Simulation summary

## Ra2LuMoO6 in Immm
r2SCAN+U results
energy above the convex hull: 0.0 meV per atom
D_calc: 9.09 g/cm3
ΔEf with SOC: -3.022 eV per atom

## Zr2RhIr3Si4 in P-4m2
r²SCAN results
N(EF): 0.50 per eV per atom